CsKNaSb (space group P-3m1) was studied in DFT (r2SCAN) (remark: without LO-TO splitting), where its top zone-centre optical mode equals 144 cm⁻¹. MgZnSSe (space group R3m, #160) (+3% (101̄0) biaxial strain, out-of-plane dimension fixed) was studied in DFT (r2SCAN) (remark: without LO-TO splitting), where its top zone-centre optical mode equals 358 cm⁻¹. Ga₂Al₃P₃As₂ (space group R3m, #160) (+1% (0001) biaxial strain, out-of-plane dimension fixed) was studied in DFT (r2SCAN) (remark: without LO-TO splitting), where its top zone-centre optical mode equals 448 cm⁻¹. Within r2SCAN+D3(BJ), Sr₄AgAs (space group P2/m, #10) (at the lattice parameters of Ba₄AgAs) (remark: without LO-TO splitting) is found to have a top zone-centre optical mode of 133 cm⁻¹. Within hybrid DFT (HSE06), TiNi₂Pb (space group Fm3̄m, #225) (remark: without LO-TO splitting) is found to have a top zone-centre optical mode of 200 cm⁻¹. Fe₅Rh (space group C2/m, #12) was studied in DFT (r2SCAN) (remark: without LO-TO splitting), where its top zone-centre optical mode equals 309 cm⁻¹. PbCd₅Te₆ (space group R3, #146) was studied in DFT-PBEsol (remark: without LO-TO splitting), where its top zone-centre optical mode equals 153 cm⁻¹. Within DFT (r2SCAN), InGa₃As₂Sb₂ (space group Amm2, #38) (external pressure of 6 GPa) (remark: without LO-TO splitting) is found to have a top zone-centre optical mode of 261 cm⁻¹. CrRh4 (space group I4/m) (-1% uniaxial strain along [100]) was studied in DFT (r2SCAN) (remark: without LO-TO splitting), where its top zone-centre optical mode equals 225 cm⁻¹. Ba₂CuO₂F (space group R3̄m, #166) (ε_biax = -1% in the (0001) plane) was studied in DFT (r2SCAN) (remark: without LO-TO splitting), where its top zone-centre optical mode equals 643 cm⁻¹. BaCd₃Te₄ (space group Cmmm, #65) was studied in DFT-PBEsol (remark: without LO-TO splitting), where its top zone-centre optical mode equals 149 cm⁻¹. lithium indium telluride (space group P3̄m1, #164) was studied in DFT (LDA) (remark: without LO-TO splitting), where its top zone-centre optical mode equals 255 cm⁻¹. Ba₃Au₂Cd₂As₄ (space group P3̄m1, #164) (at the lattice parameters of Ba₃Au₂Zn₂As₄) was studied in hybrid DFT (HSE06) (remark: without LO-TO splitting), where its top zone-centre optical mode equals 178 cm⁻¹. Ni2Co3Pd (space group P-6m2) (-1.5% biaxial strain in the (11-20) plane, other dimensions held) was studied in EAM (force field) (remark: without LO-TO splitting), where its top zone-centre optical mode equals 327 cm⁻¹. Within MACE-MPA-0 (machine-learned potential), K₂SrCd₂S₄ (space group C2/m, #12) (at the lattice parameters of K₂SrZn₂S₄) (remark: without LO-TO splitting) is found to have a top zone-centre optical mode of 293 cm⁻¹. Al3P2As (space group P-4m2) was studied in DFT (r2SCAN) (remark: without LO-TO splitting), where its top zone-centre optical mode equals 473 cm⁻¹. Mg₃Ge₂ZnO₆ (space group Pm, #6) (at the lattice parameters of Mg₃Sn₂ZnO₆) was studied in rVV10 (remark: without LO-TO splitting), where its top zone-centre optical mode equals 542 cm⁻¹. Within MACE-MPA-0 (machine-learned potential), Pd₃Si (space group Pm3̄m, #221) (remark: without LO-TO splitting) is found to have a top zone-centre optical mode of 240 cm⁻¹. La₄S₂TeSeH₄ (space group C2/m, #12) (ε_biax = -1.5% in the (010) plane) was studied in DFT (r2SCAN) (remark: without LO-TO splitting), where its top zone-centre optical mode equals 1096 cm⁻¹. Within r2SCAN+D3(BJ), FrLuTe₂ (space group P6₃/mmc, #194) (remark: without LO-TO splitting) is found to have a top zone-centre optical mode of 158 cm⁻¹. Sr₄ZnCdBi₄ (space group Cm, #8) (+3.6% (001) biaxial strain, out-of-plane dimension fixed) was studied in DFT-PBEsol (remark: without LO-TO splitting), where its top zone-centre optical mode equals 141 cm⁻¹. CrB-type molybdenum monoboride (ε_biax = +1% in the (010) plane) was studied in DFT (r2SCAN) (remark: without LO-TO splitting), where its top zone-centre optical mode equals 664 cm⁻¹. Within DFT (r2SCAN), α-tungsten carbide (ε_biax = +1.5% in the (112̄0) plane) (remark: without LO-TO splitting) is found to have a top zone-centre optical mode of 602 cm⁻¹. Within DFT-PBEsol, Mg₂ScTaO₆ (space group R3, #146) (remark: without LO-TO splitting) is found to have a top zone-centre optical mode of 777 cm⁻¹.